Calculated properties

We ran r2SCAN + one-dimensional multiphonon theory with HSE06 coupling on carbon at the oxygen position in monoclinic ZrO2 [P2_1/c] (O site, CN = 3 (Zr), d_avg = 2.09 Å, M = 1 μB (q = +5), 0 μB (q = +4), metastable at q = +4) (remark: it has rearranged away from the named sites; one charge is never the lowest (negative U); the host also self-traps holes; the repulsion is overstated; such values missed their lab check badly, and real capture can be far faster) and found that its direct multiphonon hole capture cross-section at 300 K, charge state +4 is 6.6e-24 cm². We ran LAK on r2SCAN geometries on a Ga atom (bonded to 4 O; 3.40 Å from the defect) at interstitial H (charge -1; as a hydroxyl; nearest metals Ga at 2.5 Å, Ga at 2.6 Å, Ga at 2.9 Å, Ga at 3.2 Å and Ga at 3.2 Å) in amorphous Ga2O3 (remark: such values missed their lab check; a learned potential made the glass; it may ionize in a larger cell; metals trap two of the electrons) and found that its ⁷¹Ga quadrupole coupling C_Q (eQV_zz/h) is -17.5 MHz. When a lutetium–tin defect pair (Lu_Hf–Sn_Hf) in baddeleyite-type HfO2 (charge +1, spin 1, about C1 symmetry, nucleus: O with 2 Hf at 2.12 to 2.21 Å and 1 Lu at 2.23 Å, with the most spin) is calculated with HSE06, the p-orbital spin population in the atom's PAW sphere is 0.636 electrons. We ran RPBE + harmonic transition-state theory on rescaled rev-vdW-DF2 geometries and vibrations on penetration of atomic fluorine into the aluminum-terminated (100) surface of NiAl (fluorine coverage 1.5 nm⁻², from the most favorable site on the surface to the most favorable one at most 2.15 Å beneath it) (remark: not checked against measurements) and found that its log₁₀(k/s⁻¹) at 200 °C is -38.2, its log₁₀(k/s⁻¹) at 300 °C is -29.5 and its log₁₀(k/s⁻¹) at 400 °C is -23.3. We ran DD-PBE0 on HSE06 geometries on osmium at the aluminum position in wurtzite AlN [P6_3mc] (charge 0, spin 1/2, about Cs symmetry, nucleus: Os with 4 N at 2.00 to 2.14 Å, part of the defect and with the most spin) (remark: transition-metal guests' couplings missed their lab check; much of the isotropic part may be the PAW potential's error; the PAW potential made test molecules' isotropic parts too large; the orbital term is left out, and may be large; the isotropic part lacks core polarization) and found that its isotropic hyperfine interaction constant for the osmium-189 nucleus is -172 MHz. When the Rh(acac)(CO)2* → Rh(acac)(CO)* + CO* step on rhodium (211) bearing 5.6 Al per nm² (1.78 nm² cell, acac: acetylacetonate) is calculated with harmonic transition-state theory on r2SCAN+rVV10//rev-vdW-DF2 (remark: the same calculation in rev-vdW-DF2 missed its lab check on clean surfaces' barriers; it may split as it lands; the slab's lower magnetic state isn't used; may be too fast, as any rise to the separated fragments isn't counted), the log10 of the forward rate constant in s⁻¹ at 200 °C is 11.1, the log10 of the forward rate constant in s⁻¹ at 300 °C is 11.4 and the log10 of the forward rate constant in s⁻¹ at 400 °C is 11.6. We ran HSE06-D3(BJ)//r2SCAN+rVV10 on the reaction H2S(g) → SH* + H* (dissociative adsorption; SH goes to the Si adatom and H to the Si rest atom) at an adatom and the nearest rest atom (bare Si and bare Si) on clean Si(111)-2×2 with adatoms (1.54 nm² cell) (remark: r2SCAN+rVV10 missed its lab check on barriers) and found that its activation barrier from the adsorbed state is 0.01 eV, its relative energy of the transition state (zero = separated reactants) is -0.47 eV and its reverse barrier is 1.96 eV. When nickel at an interstitial site in cubic In2O3 (+4 charge state, 1 × 10²⁰ defects per cm³, excluding phonon scattering by free carriers) is calculated with r2SCAN + T-matrix and Boltzmann transport (remark: this method missed its lab check on dopants that give free carriers; the defect's scattering is probably a little low), the lattice thermal conductivity (T = 300 K, boundary mean free path Λ_b = 20 nm) is 2.73 W/(m K), the lattice thermal conductivity (T = 300 K, boundary mean free path Λ_b = 100 nm) is 3.83 W/(m K) and the lattice thermal conductivity (T = 300 K, boundary mean free path Λ_b = 1000 nm) is 5.91 W/(m K). We ran LAK on r2SCAN geometries on an O atom (bonded to 2 Ga and 1 Zn; 2.62 Å from the defect) at interstitial H (charge -1; as a hydroxyl; nearest metals Zn at 2.5 Å, Zn at 2.6 Å, Zn at 3.0 Å, Ga at 3.0 Å and Zn at 3.2 Å) in amorphous Ga-Zn oxide (Ga:Zn = 1:1) (remark: such values missed their lab check; a learned potential made the glass; metals trap two of the electrons) and found that its ¹⁷O quadrupole coupling constant (C_Q) is 4.77 MHz. When iridium at the lead position in B1 PbS is calculated with r2SCAN+rVV10 with HSE06 band edges (remark: spin-orbit coupling matters here, and is left out; less sure for a partly filled d or f shell; a charge may not be stable; this method missed its lab check), the charge-state transition level (+/3-) referenced to the VBM is 0.80 eV and the charge-state transition level (+/3-) under the CBM is 0.00 eV. We ran PBEsol ΔSCF on HSE06 geometries on a Si atom (bonded to 4 N at 1.66 to 1.76 Å; 3.4 Å from the defect's centre; 3.3 Å into the amorphous Si3N4 from the interface at the N face (000-1) of Al0.25Ga0.75N) at an N vacancy (charge -1; 4.0 Å into the amorphous Si3N4 from the interface at the N face (000-1) of Al0.25Ga0.75N) in a stack of Si3N4 on polar Al0.25Ga0.75N surfaces (remark: atoms' shifts narrowly missed their lab check; one small model of the interface; a bond of the stack has broken; the frozen core made Si's shifts 12% too large in test molecules) and found that its Si 2p BE shift (reference: mean peak position inside the amorphous Si3N4, defect absent) is -0.90 eV, its initial-state part of ΔE_B(Si 2p) w.r.t. the mean E_B of interior sites in amorphous Si3N4 with the defect absent is -0.87 eV and its Si 2p final-state shift, referenced to the mean peak position in the interior of the pristine amorphous Si3N4 is -0.03 eV. When a fluorine–hydrogen defect pair (F_O–H_i) in alpha-quartz GeO2 [P3_121] (in the q = 0 charge state) is calculated with r2SCAN, the Q_Ge (Bader, single atom at r = 1.9 Å from the defect centre) is 2.21 e, the Q_Ge (Bader, single atom at r = 2.0 Å from the defect centre) is 2.54 e, the Q_O (Bader, single atom at r = 2.7 Å from the defect centre) is -1.25 e, the average partial charge from Bader analysis of 3 oxygen atoms 2.8 Å away from the defect center is -1.26 e, the Q_O (Bader, single atom at r = 3.0 Å from the defect centre) is -1.27 e and the Q_O (Bader, single atom at r = 3.2 Å from the defect centre) is -1.26 e. We ran r2SCAN+rVV10 on the reaction Cl(g) + H* → HCl(g) (abstraction by a radical) at a surface Si atom on H-covered Si(111) (1.15 nm² cell) (remark: not checked against measurements; other bonds change too; the surface has already gained unpaired spins) and found that its E(pre-reaction complex) − E(surface) − E(gas-phase reactant) is -1.57 eV. We ran RPBE//rev-vdW-DF2 on the reaction SiH2I2* → SiH2I* + I* on Si-terminated Mo3Si(110) precovered with 8.9 Si per nm² (1.35 nm² cell) (remark: DFT didn't follow the whole path) and found that its reverse activation barrier from the separately adsorbed products is 1.44 eV and its transition-state energy relative to the gas-phase reactant is 0.87 eV. When interstitial H in amorphous Sn-Zn oxide (Sn:Zn = 1:1) is calculated with r2SCAN (remark: a learned potential made the glass; not checked against measurements; leaves out levels buried in the valence band; some of its traps are shallow in r2SCAN, and may ionise in a larger cell), the σ across sites of the filled Kohn–Sham defect level (charge -1), hydroxyl with a trapped electron pair is 0.34 eV. We ran rev-vdW-DF2//r2SCAN+rVV10 on RuCp2 adsorbed on graphite(0001) (coverage 0.77 per nm², intact) (remark: not checked against measurements) and found that its ΔE_ads (negative means binding) is -0.49 eV. We ran r2SCAN+rVV10 on OH adsorbed on the bare (0001) facet of Re (molecularly adsorbed at 0.95 per nm²) and found that its sum of the net atomic Bader charges over the adsorbate is -0.60 e, its Δφ upon adsorption is -0.49 eV and its size of the Hirshfeld-partitioned spin moment on the adsorbed species is 0.00 Bohr magnetons. When chromium at the boron position in c-BN (net spin moment: 3 μB for charge 0, 4 μB for charge -1) is calculated with HSE06, the charge-state transition level (0/-) referenced to the VBM is 4.29 eV and the charge-state transition level (0/-) under the CBM is 1.50 eV. When a magnesium–nitrogen defect pair (Mg_Al–N_O) in theta-Al2O3 [C2/m] (ground-state configuration in each charge state) is calculated with HSE06 (remark: a charge isn't stable at this strain; not checked against measurements), the ΔE_form (-2% biaxial strain, (001) plane, q = 0) is 696 meV. When an excess chlorine atom in a-Ta75Si25 (averaged over the simulated samples) is calculated with r2SCAN on a learned potential's geometries (remark: a learned potential made the glass), the ⟨l⟩ along the easiest endless path is 1.7 angstrom. We ran r2SCAN on a tungsten–hydrogen defect pair (W_Hf–H_i) in HfZrO4 [Pc] (polar orthorhombic phase, Hf and Zr in alternate (001) planes, charge +1, C1 symmetry, local vibrational mode: the 2nd highest of 3, a bend or wag of H across its bond to O) and found that its harmonic vibrational frequency is 1006 cm^-1 and its ω_harm (¹⁶O→¹⁸O, one O at 0.97 Å from defect H) is 1005 cm^-1. When the etch step (*Ge)GeCl3 + Cl(g) → *Ge• + GeCl4(g) (Cl• breaking the last Ge-Ge back bond; once the site has reacted with 2 HCl) on H-terminated Ge(111) with one H per top-layer Ge atom (in-plane supercell area: 1.25 nm2) is calculated with RPBE//r2SCAN+rVV10 (remark: r2SCAN+rVV10 missed its lab check on barriers; a barrierless path may exist; semilocal DFT tends to lower or remove radicals' barriers), the intrinsic activation energy (relative to the adsorbed reactant) is 0.26 eV. When an ordered monolayer of the alkyne C20H38 (R-C≡CH → RCC* + ½ H2, R = octadecyl) on (0001) face of bare cobalt (4.76 molecules/nm², 1 per cell) is calculated with rev-vdW-DF2 (remark: not checked against measurements; uncertain by about 0.2 μB), the Δμ_spin of the ferromagnetic slab (coated − uncoated) is -1.9 μB per molecule. We ran r2SCAN on Al diffusion along the Σ11 [1-10] symmetric tilt boundary with a (332) boundary plane in fcc Cu (remark: this method missed its lab check) and found that its segregation energy from the energetically most favorable site in bulk copper (negative if exothermic) is -0.12 eV.